{"compound": "LiScC", "space_group": "F-43m, no. 216", "method": "HSE06", "calculated VBM–CBM gap [eV]": 1.71}